DFT results

## amorphous HfO2 with 6.7 OH per nm², carrying the product of Ru(tmm)(CO)3 → Ru(tmm)(CO)2* + CO, reaction Ru(tmm)(CO)2* + H2 → Ru(tmm)(CO)2(H2) (which leaves the surface), simulation cell cross-section 1.19 nm²
ωB97M-V//r²SCAN+rVV10 results
remark: not checked against measurements; one patch of a glass that a learned potential made; the reference surface relaxed to a lower form
transition-state energy relative to the separated reactants: 0.50 eV
energy change of reaction from isolated reactants to adsorbed products: -0.15 eV
ΔE, separated reactants → separated products: 0.52 eV
desorption energy of the gaseous by-product: 0.67 eV